DFT results

r2SCAN with spin–orbit coupling run on LiLa2SbO6 [P21/c], electrons finished: thermoelectric power at 300 K and a carrier density of 1e+18 cm⁻³ = -508 μV K⁻¹, thermoelectric power at 300 K and a carrier density of 1e+19 cm⁻³ = -312 μV K⁻¹, thermoelectric power at 300 K and a carrier density of 1e+20 cm⁻³ = -136 μV K⁻¹, thermoelectric power at 300 K and a carrier density of 1e+21 cm⁻³ = -30 μV K⁻¹
r2SCAN with spin–orbit coupling run on KAuSe2 (potassium gold selenide) [P4/mbm, #127], n-type conduction (remark: The undoped crystal's own electrons and holes change the coefficient by 10 μV/K or more up to 10¹⁹ per cm³ at 900 K, and the second set's often at heavier doping and lower temperature too. Those values hang on the gap, and on giving electrons and holes the same relaxation time. r2SCAN usually makes a gap too narrow. HSE06 gives these bands a gap of 1.60 eV) finished: thermoelectric power at 300 K and a carrier density of 1e+18 cm⁻³ = -660 μV K⁻¹, thermoelectric power at 300 K and a carrier density of 1e+19 cm⁻³ = -463 μV K⁻¹, thermoelectric power at 300 K and a carrier density of 1e+20 cm⁻³ = -271 μV K⁻¹, thermoelectric power at 300 K and a carrier density of 1e+21 cm⁻³ = -110 μV K⁻¹
HSE06 with spin–orbit coupling run on K3AuGe4 (potassium gold germanide) [Pmmn, #59], n-type conduction finished: thermoelectric power at 300 K and a carrier density of 1e+18 cm⁻³ = -490 μV K⁻¹, thermoelectric power at 300 K and a carrier density of 1e+19 cm⁻³ = -296 μV K⁻¹, thermoelectric power at 300 K and a carrier density of 1e+20 cm⁻³ = -136 μV K⁻¹, thermoelectric power at 300 K and a carrier density of 1e+21 cm⁻³ = -36 μV K⁻¹
r2SCAN with spin–orbit coupling run on ThB6 (thorium boride) [Pm-3m, #221], n-type conduction (remark: The undoped crystal's own electrons and holes change the coefficient by 10 μV/K or more up to 10²¹ per cm³ at 300 K, up to 10²¹ at 600 K and up to 10²¹ at 900 K, and the second set's often at heavier doping and lower temperature too. Those values hang on the overlap, and on giving electrons and holes the same relaxation time. r2SCAN can close a real gap) finished: thermoelectric power at 300 K and a carrier density of 1e+18 cm⁻³ = -1 μV K⁻¹, thermoelectric power at 300 K and a carrier density of 1e+19 cm⁻³ = -1 μV K⁻¹, thermoelectric power at 300 K and a carrier density of 1e+20 cm⁻³ = -1 μV K⁻¹, thermoelectric power at 300 K and a carrier density of 1e+21 cm⁻³ = -1 μV K⁻¹
HSE06 with spin–orbit coupling run on Ni2Sc2O7 (nickel scandium oxide) [Fd-3m, #227], n-type conduction finished: thermoelectric power at 300 K and a carrier density of 1e+18 cm⁻³ = -540 μV K⁻¹, thermoelectric power at 300 K and a carrier density of 1e+19 cm⁻³ = -343 μV K⁻¹, thermoelectric power at 300 K and a carrier density of 1e+20 cm⁻³ = -161 μV K⁻¹, thermoelectric power at 300 K and a carrier density of 1e+21 cm⁻³ = -48 μV K⁻¹
HSE06 with spin–orbit coupling run on Ag2PdSnF8 [P-1], electrons finished: thermoelectric power at 300 K and a carrier density of 1e+18 cm⁻³ = -623 μV K⁻¹, thermoelectric power at 300 K and a carrier density of 1e+19 cm⁻³ = -428 μV K⁻¹, thermoelectric power at 300 K and a carrier density of 1e+20 cm⁻³ = -254 μV K⁻¹, thermoelectric power at 300 K and a carrier density of 1e+21 cm⁻³ = -115 μV K⁻¹
r2SCAN with spin–orbit coupling run on Sr7H12Br2 [P-6, #174], n-type conduction finished: thermoelectric power at 300 K and a carrier density of 1e+18 cm⁻³ = -664 μV K⁻¹, thermoelectric power at 300 K and a carrier density of 1e+19 cm⁻³ = -466 μV K⁻¹, thermoelectric power at 300 K and a carrier density of 1e+20 cm⁻³ = -274 μV K⁻¹, thermoelectric power at 300 K and a carrier density of 1e+21 cm⁻³ = -119 μV K⁻¹
HSE06 with spin–orbit coupling run on YScF6 (yttrium scandium fluoride) [Fm-3m, #225], free holes finished: thermoelectric power at 300 K and a carrier density of 1e+18 cm⁻³ = 825 μV K⁻¹, thermoelectric power at 300 K and a carrier density of 1e+19 cm⁻³ = 627 μV K⁻¹, thermoelectric power at 300 K and a carrier density of 1e+20 cm⁻³ = 429 μV K⁻¹, thermoelectric power at 300 K and a carrier density of 1e+21 cm⁻³ = 231 μV K⁻¹
r2SCAN with spin–orbit coupling run on BaNbF7 (barium niobium fluoride) [P2_1/m, #11], free holes (remark: The holes are so heavy that they may hop rather than move in bands, which the calculation assumes) finished: thermoelectric power at 300 K and a carrier density of 1e+18 cm⁻³ = 756 μV K⁻¹, thermoelectric power at 300 K and a carrier density of 1e+19 cm⁻³ = 557 μV K⁻¹, thermoelectric power at 300 K and a carrier density of 1e+20 cm⁻³ = 361 μV K⁻¹, thermoelectric power at 300 K and a carrier density of 1e+21 cm⁻³ = 180 μV K⁻¹
r2SCAN with spin–orbit coupling run on K2O2 [Cmce], electrons finished: thermoelectric power at 300 K and a carrier density of 1e+18 cm⁻³ = -571 μV K⁻¹, thermoelectric power at 300 K and a carrier density of 1e+19 cm⁻³ = -374 μV K⁻¹, thermoelectric power at 300 K and a carrier density of 1e+20 cm⁻³ = -188 μV K⁻¹, thermoelectric power at 300 K and a carrier density of 1e+21 cm⁻³ = -57 μV K⁻¹
r2SCAN with spin–orbit coupling run on Hf2TiS6 (hafnium titanium sulfide) [C2/m, #12], free holes (remark: The undoped crystal's own electrons and holes change the coefficient by 10 μV/K or more up to 10¹⁸ per cm³ at 600 K and up to 10¹⁹ at 900 K, and the second set's often at heavier doping and lower temperature too. Those values hang on the gap, and on giving electrons and holes the same relaxation time. r2SCAN usually makes a gap too narrow. HSE06 gives these bands a gap of 1.28 eV) finished: thermoelectric power at 300 K and a carrier density of 1e+18 cm⁻³ = 586 μV K⁻¹, thermoelectric power at 300 K and a carrier density of 1e+19 cm⁻³ = 388 μV K⁻¹, thermoelectric power at 300 K and a carrier density of 1e+20 cm⁻³ = 191 μV K⁻¹, thermoelectric power at 300 K and a carrier density of 1e+21 cm⁻³ = 52 μV K⁻¹
HSE06 with spin–orbit coupling run on rock-salt AgBr [Fm-3m], holes finished: thermoelectric power at 300 K and a carrier density of 1e+18 cm⁻³ = 587 μV K⁻¹, thermoelectric power at 300 K and a carrier density of 1e+19 cm⁻³ = 391 μV K⁻¹, thermoelectric power at 300 K and a carrier density of 1e+20 cm⁻³ = 218 μV K⁻¹, thermoelectric power at 300 K and a carrier density of 1e+21 cm⁻³ = 121 μV K⁻¹
r2SCAN with spin–orbit coupling run on AlAgSiO4 [I-4, #82], n-type conduction finished: thermoelectric power at 300 K and a carrier density of 1e+18 cm⁻³ = -395 μV K⁻¹, thermoelectric power at 300 K and a carrier density of 1e+19 cm⁻³ = -205 μV K⁻¹, thermoelectric power at 300 K and a carrier density of 1e+20 cm⁻³ = -64 μV K⁻¹
r2SCAN with spin–orbit coupling run on CuTaO3 [C2/m], holes (remark: The undoped crystal's own electrons and holes change the coefficient by 10 μV/K or more up to 10¹⁸ per cm³ at 900 K, and the second set's often at heavier doping and lower temperature too. Those values hang on the gap, and on giving electrons and holes the same relaxation time. r2SCAN usually makes a gap too narrow. HSE06 gives these bands a gap of 2.84 eV; The holes are so heavy that they may hop rather than move in bands, which the calculation assumes) finished: thermoelectric power at 300 K and a carrier density of 1e+18 cm⁻³ = 799 μV K⁻¹, thermoelectric power at 300 K and a carrier density of 1e+19 cm⁻³ = 601 μV K⁻¹, thermoelectric power at 300 K and a carrier density of 1e+20 cm⁻³ = 402 μV K⁻¹, thermoelectric power at 300 K and a carrier density of 1e+21 cm⁻³ = 203 μV K⁻¹
r2SCAN with spin–orbit coupling run on HgMgSi2P4 [I-4, #82], free holes finished: thermoelectric power at 300 K and a carrier density of 1e+18 cm⁻³ = 642 μV K⁻¹, thermoelectric power at 300 K and a carrier density of 1e+19 cm⁻³ = 446 μV K⁻¹, thermoelectric power at 300 K and a carrier density of 1e+20 cm⁻³ = 267 μV K⁻¹, thermoelectric power at 300 K and a carrier density of 1e+21 cm⁻³ = 122 μV K⁻¹
r2SCAN with spin–orbit coupling run on Ag5PO4Se [P4/nmm, #129], n-type conduction (remark: The undoped crystal's own electrons and holes change the coefficient by 10 μV/K or more up to 10¹⁸ per cm³ at 600 K and up to 10¹⁹ at 900 K, and the second set's often at heavier doping and lower temperature too. Those values hang on the gap, and on giving electrons and holes the same relaxation time. r2SCAN usually makes a gap too narrow. HSE06 gives these bands a gap of 1.34 eV) finished: thermoelectric power at 300 K and a carrier density of 1e+18 cm⁻³ = -335 μV K⁻¹, thermoelectric power at 300 K and a carrier density of 1e+19 cm⁻³ = -154 μV K⁻¹, thermoelectric power at 300 K and a carrier density of 1e+20 cm⁻³ = -46 μV K⁻¹
r2SCAN with spin–orbit coupling run on Ba3Te4O11 [P-1, #2], free holes (remark: The holes are so heavy that they may hop rather than move in bands, which the calculation assumes) finished: thermoelectric power at 300 K and a carrier density of 1e+18 cm⁻³ = 714 μV K⁻¹, thermoelectric power at 300 K and a carrier density of 1e+19 cm⁻³ = 515 μV K⁻¹, thermoelectric power at 300 K and a carrier density of 1e+20 cm⁻³ = 316 μV K⁻¹, thermoelectric power at 300 K and a carrier density of 1e+21 cm⁻³ = 116 μV K⁻¹
r2SCAN with spin–orbit coupling run on Bi2Pt2O7 [Fd-3m], electrons (remark: The undoped crystal's own electrons and holes change the coefficient by 10 μV/K or more up to 10¹⁸ per cm³ at 600 K and up to 10²⁰ at 900 K, and the second set's often at heavier doping and lower temperature too. Those values, of which some even have their sign reversed, hang on the gap, and on giving electrons and holes the same relaxation time. r2SCAN usually makes a gap too narrow. HSE06 gives these bands a gap of 1.83 eV) finished: thermoelectric power at 300 K and a carrier density of 1e+18 cm⁻³ = -747 μV K⁻¹, thermoelectric power at 300 K and a carrier density of 1e+19 cm⁻³ = -549 μV K⁻¹, thermoelectric power at 300 K and a carrier density of 1e+20 cm⁻³ = -353 μV K⁻¹, thermoelectric power at 300 K and a carrier density of 1e+21 cm⁻³ = -171 μV K⁻¹
r2SCAN with spin–orbit coupling run on BeGeAsP [I2_12_12_1, #24], free holes (remark: The undoped crystal's own electrons and holes change the coefficient by 10 μV/K or more up to 10¹⁸ per cm³ at 900 K, and the second set's often at heavier doping and lower temperature too. Those values hang on the gap, and on giving electrons and holes the same relaxation time. r2SCAN usually makes a gap too narrow. HSE06 gives these bands a gap of 1.32 eV) finished: thermoelectric power at 300 K and a carrier density of 1e+18 cm⁻³ = 424 μV K⁻¹, thermoelectric power at 300 K and a carrier density of 1e+19 cm⁻³ = 246 μV K⁻¹, thermoelectric power at 300 K and a carrier density of 1e+20 cm⁻³ = 111 μV K⁻¹, thermoelectric power at 300 K and a carrier density of 1e+21 cm⁻³ = 37 μV K⁻¹
HSE06 with spin–orbit coupling run on KGeON [Pca2_1, #29], n-type conduction finished: thermoelectric power at 300 K and a carrier density of 1e+18 cm⁻³ = -365 μV K⁻¹, thermoelectric power at 300 K and a carrier density of 1e+19 cm⁻³ = -178 μV K⁻¹, thermoelectric power at 300 K and a carrier density of 1e+20 cm⁻³ = -52 μV K⁻¹
HSE06 with spin–orbit coupling run on wulfenite (MoPbO4) [I4_1/a, #88], free holes finished: thermoelectric power at 300 K and a carrier density of 1e+18 cm⁻³ = 676 μV K⁻¹, thermoelectric power at 300 K and a carrier density of 1e+19 cm⁻³ = 478 μV K⁻¹, thermoelectric power at 300 K and a carrier density of 1e+20 cm⁻³ = 284 μV K⁻¹, thermoelectric power at 300 K and a carrier density of 1e+21 cm⁻³ = 114 μV K⁻¹
HSE06 with spin–orbit coupling run on CuBeGaSe3 (copper beryllium gallium selenide) [Cm, #8], n-type conduction finished: thermoelectric power at 300 K and a carrier density of 1e+18 cm⁻³ = -281 μV K⁻¹, thermoelectric power at 300 K and a carrier density of 1e+19 cm⁻³ = -127 μV K⁻¹, thermoelectric power at 300 K and a carrier density of 1e+20 cm⁻³ = -73 μV K⁻¹
r2SCAN with spin–orbit coupling run on YKP2O7 [Cmcm, #63], free holes finished: thermoelectric power at 300 K and a carrier density of 1e+18 cm⁻³ = 680 μV K⁻¹, thermoelectric power at 300 K and a carrier density of 1e+19 cm⁻³ = 482 μV K⁻¹, thermoelectric power at 300 K and a carrier density of 1e+20 cm⁻³ = 291 μV K⁻¹, thermoelectric power at 300 K and a carrier density of 1e+21 cm⁻³ = 142 μV K⁻¹
HSE06 with spin–orbit coupling run on Sr2CdAs2 (strontium cadmium arsenide) [Cmc2_1, #36], n-type conduction finished: thermoelectric power at 300 K and a carrier density of 1e+18 cm⁻³ = -239 μV K⁻¹, thermoelectric power at 300 K and a carrier density of 1e+19 cm⁻³ = -86 μV K⁻¹, thermoelectric power at 300 K and a carrier density of 1e+20 cm⁻³ = -27 μV K⁻¹